DFT results

When NiPt (Cmmm, No. 65) is calculated with r2SCAN, the magnitude of ms(Pt) with SOC is 0.28 Bohr magnetons and the total spin moment (SOC included) is 1.12 μB per formula unit.